## C3H6AuIN2S (No. 14)
r²SCAN+rVV10 results
average electron effective mass: 2.90 m_e

## Li2YReN4 (No. 5)
r2SCAN results
average electron effective mass: 1.50 m_e

## CrAsTe (P213)
r2SCAN results
average electron effective mass: 1.50 m_e

## Y2FeAlO6 (No. 14)
r²SCAN+U results
average electron effective mass: 16.00 m_e

## Rb2KPbF8 (No. 10)
r2SCAN results
average electron effective mass: 15.00 m_e

## ordered Sn0.25Ge0.5Si0.25 (No. 122)
r2SCAN results
average electron effective mass: 0.16 m_e

## NaRaCuF6 (No. 149)
r2SCAN results
average electron effective mass: 49.00 m_e

## PbCu4(SeO3)4Br2 (No. 15)
r2SCAN results
average electron effective mass: 3.10 m_e

## (NH4)2SO3·H2O (No. 14)
r²SCAN+rVV10 results
average electron effective mass: 1.20 m_e

## Rb2KWCl8 (No. 2)
r²SCAN+U+rVV10 results
average electron effective mass: 4.80 m_e

## CeZn3As3 (No. 40)
r2SCAN results
average electron effective mass: 0.64 m_e

## ordered Hg0.25Zn0.75S (No. 215)
r2SCAN results
average electron effective mass: 0.17 m_e

## Cs2LiCuCl4 (No. 70)
r²SCAN+rVV10 results
average electron effective mass: 0.42 m_e

## Pa2Br5 (No. 11)
r²SCAN+rVV10 results
average electron effective mass: 17.00 m_e

## LaNbO4 (No. 13)
r2SCAN results
average electron effective mass: 2.10 m_e

## BaSrPb2Br8 (No. 47)
r²SCAN+rVV10 results
average electron effective mass: 0.39 m_e

## AcCmZr2O7 (No. 74)
r2SCAN results
average electron effective mass: 0.66 m_e

## Rb2AuAs (No. 63)
r²SCAN+rVV10 results
average electron effective mass: 0.36 m_e

## K2Nd2US6 (No. 12)
r²SCAN+rVV10 results
average electron effective mass: 3.50 m_e

## C15H11ClN4 (P-1)
r²SCAN+rVV10 results
average electron effective mass: 6.30 m_e

## Pu2NI3 (No. 12)
r²SCAN+rVV10 results
average electron effective mass: 11.00 m_e

## Mg14MnVO16 (No. 47)
r²SCAN+U results
average electron effective mass: 0.37 m_e

## AgIn5Se8 (No. 5)
r²SCAN+rVV10 results
average electron effective mass: 0.14 m_e

## HgTiI3 (No. 188)
r²SCAN+U+rVV10 results
average electron effective mass: 3.60 m_e